crystal & space group & system & theory & remark & result \\
\hline
WMoO4 & Cmmm & - & revTPSS & doubtful: it includes the strain energy of another functional's geometry & ΔHf -1.80 eV per atom \\
monoclinic Ti2SiGe(100) & C2/m, No. 12 & slab thickness = 8.7 Å & DFT-PBE & - & density of states N(E) averaged over approximately EF ± 0.2 eV 0.756 states/eV per atom \\
tetragonal HfW2CrN2 & P4mm, No. 99 & - & PET-OMat-S (machine-learned potential) & without LO-TO splitting & highest-frequency Γ mode without LO–TO splitting 635 cm^-1 \\
orthorhombic TiNbGe2(100) & Cmmm, No. 65 & slab thickness = 3.6 Å & DFT (LDA) & - & density of states N(E) averaged over approximately EF ± 0.2 eV 1.428 states/eV per atom \\
tetragonal Na2HgO2(110) & I4/mmm, No. 139 & slab thickness = 7.4 Å & DFT-PBE & - & mean nearest-neighbor separation 2.129 Å; slab thickness d between the centres of the outermost atoms 5.089 Å; closest atom–atom distance 1.987 Å \\
monoclinic Al6PN5 & Cm, No. 8 & - & SevenNet-l3i5 (machine-learned potential) & - & GH 79.17 GPa; isotropic Young's modulus in the Voigt–Reuss–Hill (VRH) scheme 204.9 GPa; maximum zone-centre vibrational frequency of the computational cell 664.7 cm^-1; ν_VRH 0.294; empirical Vickers hardness estimate 11.96 GPa; vL (polycrystal) 9.399 km s⁻¹ \\
LaRhGe3 & I4mm & (100) surface, 6.7 Å film & MACE-MPA-0 (machine-learned potential) & - & surface energy per unit area 0.92 J m-2 \\
TlBi & F-43m & (110) surface, 4.8 Å film & DFT-r2SCAN & - & mean nearest-neighbor separation 2.958 Å; slab thickness d between the centres of the outermost atoms 3.129 Å; closest atom–atom distance 2.958 Å \\